Simulation summary

formula; space group; case; functional; IP [eV]
Al4GaSb5; I-4m2, no. 119; (100)-oriented surface, t_film = 4.4 Å; TASK; 5.33